* RhTeCl (C2/m, #12): HSE06+D3 cell volume per atom 23.3 Å3/atom
* Al6Si5 (R-3c), at 10 GPa: PET-OMAD-S (machine-learned potential) cell volume per atom 17.1 Å3/atom
* ZrTaHf2S8 (P3m1, #156): rVV10 cell volume per atom 22.1 Å3/atom
* Ti5Cu6Al (Immm): CHGNet 0.3.0 (machine-learned potential) cell volume per atom 14.2 Å3/atom